First-principles data

antipolar Pbca phase of Hf0.25Zr0.75O2 with 6.25% Ce substitution on the cation sublattice, 0 GPa, Zr23Hf7Ce2O64 quasirandom supercell, single configuration; DFT (r2SCAN) (remark: not checked against measurements); energy difference from the polar Pca2_1 phase, E − E(Pca2_1) -7.7 meV per formula unit